DFT results

Crystal; Symmetry; Functional; Result
Au8GaY2; Immm; r²SCAN; "average net Bader charge per Y atom 1.87 e; average net Bader charge per Au atom -0.56 e; average net Bader charge per Ga atom 0.77 e"
BrFGdH; R-3m; r2SCAN+rVV10; "average net Bader charge per Gd atom 2.08 e; average net Bader charge per H atom -0.62 e; average net Bader charge per Br atom -0.65 e; average net Bader charge per F atom -0.82 e"
NbRhRuSn; I-4m2; r²SCAN; "average net Bader charge per Nb atom 1.28 e; average net Bader charge per Ru atom -0.78 e; average net Bader charge per Rh atom -0.84 e; average net Bader charge per Sn atom 0.34 e"
Co2RuZr8; C2/m; r²SCAN; "average net Bader charge per Zr atom 0.87 e; average net Bader charge per Co atom -2.16 e; average net Bader charge per Ru atom -2.61 e"
BaCaNi; P21/m; r2SCAN+rVV10; "average net Bader charge per Ba atom 0.74 e; average net Bader charge per Ca atom 0.77 e; average net Bader charge per Ni atom -1.50 e"
C2H6N8O5; P-1; r2SCAN+rVV10; "average net Bader charge per C atom 0.45 e; average net Bader charge per H atom 0.44 e; average net Bader charge per O atom -0.60 e; average net Bader charge per N atom -0.07 e"
La3N6NpY2; C2/m; r²SCAN; "average net Bader charge per La atom 1.69 e; average net Bader charge per Y atom 1.95 e; average net Bader charge per Np atom 2.06 e; average net Bader charge per N atom -1.84 e"
Cu6Si2Sr; P4/mmm; r²SCAN; "average net Bader charge per Sr atom 1.35 e; average net Bader charge per Cu atom -0.10 e; average net Bader charge per Si atom -0.36 e"